Simulation summary

binary-encounter-Bethe (BEB) theory on G0W0 levels//ωB97X-D3(BJ) predicts that gaseous ZnMe2(NH3) (name: amminedimethylzinc) (remark: not checked against measurements) has an electron energy E_max at peak ionization cross section of 78 eV.
binary-encounter-Bethe (BEB) theory on G0W0 levels//ωB97X-D3(BJ) predicts that gaseous imidazole (remark: not checked against measurements) has an electron energy E_max at peak ionization cross section of 77 eV.
binary-encounter-Bethe (BEB) theory on G0W0 levels//ωB97X-D3(BJ) predicts that gaseous ZnEt(OtBu) (name: (tert-butoxo)(ethyl)zinc) (remark: not checked against measurements) has an electron energy E_max at peak ionization cross section of 80 eV.
binary-encounter-Bethe (BEB) theory on G0W0 levels//ωB97X-D3(BJ) gives gaseous SbCl2(NHMe) (name: dichloro(methylamido)antimony) (remark: not checked against measurements) an electron energy E_max at peak ionization cross section of 67 eV.
binary-encounter-Bethe (BEB) theory on G0W0 levels//ωB97X-D3(BJ) predicts that gaseous GeF4 (name: germanium tetrafluoride) (remark: not checked against measurements) has an electron energy E_max at peak ionization cross section of 116 eV.
binary-encounter-Bethe (BEB) theory on G0W0 levels//ωB97X-D3(BJ) gives gaseous BMe2(NMe3) (name: dimethyl(trimethylamine)boron) (remark: not checked against measurements) an electron energy E_max at peak ionization cross section of 69 eV.
binary-encounter-Bethe (BEB) theory on G0W0 levels//ωB97X-D3(BJ) gives gaseous GeCl2(NH2) (name: amidodichlorogermanium) (remark: not checked against measurements) an electron energy E_max at peak ionization cross section of 68 eV.
binary-encounter-Bethe (BEB) theory on G0W0 levels//ωB97X-D3(BJ) predicts that gaseous AlPhCl2 (name: dichloro(phenyl)aluminium) (remark: not checked against measurements) has an electron energy E_max at peak ionization cross section of 69 eV.
binary-encounter-Bethe (BEB) theory on G0W0 levels//ωB97X-D3(BJ) predicts that gaseous PMe2(SiMe3) (name: dimethyl(trimethylsilyl)phosphine) (remark: not checked against measurements) has an electron energy E_max at peak ionization cross section of 66 eV.
binary-encounter-Bethe (BEB) theory on G0W0 levels//ωB97X-D3(BJ) gives gaseous Sn(SH) (name: (sulfanyl)tin) (remark: not checked against measurements) an electron energy E_max at peak ionization cross section of 50 eV.
binary-encounter-Bethe (BEB) theory on G0W0 levels//ωB97X-D3(BJ) predicts that gaseous SiFClBr (name: bromochlorofluorosilyl radical) (remark: not checked against measurements) has an electron energy E_max at peak ionization cross section of 72 eV.
binary-encounter-Bethe (BEB) theory on G0W0 levels//ωB97X-D3(BJ) gives gaseous InMe(nBu) (name: butyl(methyl)indium) (remark: not checked against measurements) an electron energy E_max at peak ionization cross section of 70 eV.
binary-encounter-Bethe (BEB) theory on G0W0 levels//ωB97X-D3(BJ) gives gaseous SiH2(tBu) (name: (tert-butyl)dihydridosilicon) (remark: not checked against measurements) an electron energy E_max at peak ionization cross section of 68 eV.
binary-encounter-Bethe (BEB) theory on G0W0 levels//ωB97X-D3(BJ) predicts that gaseous InMe(NMe2)2 (name: bis(dimethylamido)(methyl)indium) (remark: not checked against measurements) has an electron energy E_max at peak ionization cross section of 74 eV.
binary-encounter-Bethe (BEB) theory on G0W0 levels//ωB97X-D3(BJ) predicts that gaseous GaClBr2 (name: dibromochlorogallium) (remark: not checked against measurements) has an electron energy E_max at peak ionization cross section of 66 eV.
binary-encounter-Bethe (BEB) theory on G0W0 levels//ωB97X-D3(BJ) gives gaseous CFClI (name: chlorofluoroiodomethyl radical) (remark: not checked against measurements) an electron energy E_max at peak ionization cross section of 70 eV.